Computed values

[SevenNet-l3i5 (machine-learned potential)] TaTi3V6W2 in R-3m, R-3m atomic arrangement with 12% mixed pairs: enthalpy of formation = 0.0 eV/atom
[HSEsol] TlSbF6 in R-3, on the lattice of TlUF6: computed minimum direct band gap = 5.737 eV
[PBE0] 10H-ZnS in P63mc (remark: doubtful: the k-mesh, or the interpolation on it, may be too coarse): computed band-gap energy = 4.1 eV; vs experiment: ZnS (phase not stated): band gap 3.6 eV (300 K)
[LDA] C11H17NS3 in P1 (remark: doubtful): conduction-band effective mass = 5.91 m₀
[MACE-MPA-0 (machine-learned potential)] LaPt4Al2 in I4/mmm: GH = 28.29 GPa, Young's modulus (Voigt–Reuss–Hill average) = 79.46 GPa, stiffness matrix element C11 = 194.9 GPa, stiffness matrix element C12 = 154.3 GPa, stiffness matrix element C13 = 72.03 GPa, stiffness matrix element C33 = 258.7 GPa
[r2SCAN] PtMoO4 in P2/c, fixed NiMoO4 cell: electronic DOS in a window of about ±0.4 eV centered on the Fermi energy = 0.225 states/eV per atom
[MACE-MPA-0 (machine-learned potential)] Ni5AgCu4Al2 in Cm: cell volume per atom = 12 Å3/atom
[HSE06+D3(BJ)] C17H22B10 in P-1, external pressure of 2 GPa: conduction-band effective mass = 3.21 m₀